Computed values

Calculations on a neutral Hf vacancy (site 2 of 2) in Hf3ZrRu4 in Pmmm (32-atom cell) with HSE06 yield a density of states within about 0.4 eV of the Fermi energy of 0.218 states/eV per atom.
Calculations on TiPt4Se10 in P-3m1 with r2SCAN yield a density of states within about 0.4 eV of the Fermi energy of 0.221 states/eV per atom.
Calculations on a K dopant on a Ba site (next to 2 Ag and 10 Ga) in Ba$_{2}$AgGa$_{3}$ in #69 (1 in 8) with r2SCAN yield a lattice parameter a of 9.053 Å, a lattice parameter b of 9.866 Å, a lattice parameter c of 15.67 Å, a mean dopant-site bond length (CN = 12) of 3.590 Å and a ΔV/V (per-atom volumes) of -0.263 %.
Calculations on the (101) surface of Ba9Ga4 in I4/m (10.4 Å film) with optB88-vdW (remark: doubtful: it includes the strain energy of another functional's geometry) yield an E$_{surf}$ of 0.4 J/m2.
Calculations on TaTiCo$_{4}$Al$_{10}$ in #12 with EAM (force field) yield an atomic volume of 15 Å3/atom.
Calculations on a neutral H interstitial in Ca2Pt7CuP3 in I-4m2 (26-atom cell, from the pure elements) with SOGGA (remark: doubtful: it includes the strain energy of another functional's geometry) yield a formation energy of 0.2 eV.
With HISS, we obtain for the (11$\bar{2}$0) face of Ir$_{2}$InO$_{6}$ in #162 (7.7 Å film) a calculated bandgap energy of 0.0 eV.
Calculations on V substituting for Hf in HfAt4 in P-1 (1 in 6) with HISS yield a total magnetization of the cell of 1 Bohr magnetons and a largest atomic spin magnetic moment of 2.171 Bohr magnetons.
With vdW-DF2, we obtain for Nb$_{5}$Ru$_{6}$Pd in #71 a density of states within about 0.4 eV of the Fermi energy of 0.816 states/eV per atom.
Calculations on a neutral Ni antisite on the Pt site (4-fold site) in La$_{2}$Pt$_{3}$NiGa$_{4}$ in #115 (30-atom cell) with N12 yield a density of states within about 0.4 eV of the Fermi energy of 0.715 states/eV per atom.
Calculations on the (110) face of ScZrInGa in #99 (4.3 Å film) with PBEsol (remark: doubtful) yield a density of states within about 0.2 eV of the Fermi energy of 1.467 states/eV per atom.
Calculations on a neutral Na antisite on the Sr site in Na$_{2}$SrPbCl$_{6}$ in #146 (40-atom cell) with r2SCAN+rVV10 yield a total magnetization of the cell of 1 Bohr magnetons and a largest atomic spin magnetic moment of 0.078 Bohr magnetons.
Calculations on a Sc dopant on a Ga site in alpha-AgGaO$_{2}$ (1 in 7) with HSE06 yield a calculated maximum bandgap in the neighbourhood of the Fermi energy of 2.250 eV and a calculated HOMO-LUMO energy gap ΔE$_{HL}$ of 2.250 eV. Experimentally, undoped AgGaO2 (α, R-3m) has a band gap of 2.4 eV.
Calculations on a neutral Cs interstitial in CsKCdSn in Amm2 (32-atom cell, from the pure elements) with optPBE-vdW (remark: doubtful: it includes the strain energy of another functional's geometry) yield a formation energy of 0.7 eV.
Calculations on a (110) film of HfTiMnRh (about 9 Å thick, with Co for the outermost Mn) with PBEsol yield a density of states within about 0.2 eV of the Fermi energy of 0.460 states/eV per atom.
Calculations on the neutral Cd vacancy (next to 3 S and 1 Se) in Cd$_{4}$SSe$_{2}$Te in #160 (32-atom cell, from the pure elements) with PBEsol yield a formation energy of 3.1 eV.